DFT results

crystal; system; functional; remark; transition-state Nb–Cl bond length for the bond being broken [Å]; magnitude of the TS imaginary frequency with the slab atoms held fixed [cm⁻¹]; q_Bader(ads) at the TS [e]; ΔZPE‡ (forward) [eV]
the reaction NbCl5* → NbCl4* + Cl* on Si-terminated NbSi2(10-12) precovered with 13.7 Si per nm²; 1.53 nm² cell; rev-vdW-DF2; "the layer has a lower arrangement that the search missed; the surface itself rearranges"; 3.26; 25; -0.74; -0.01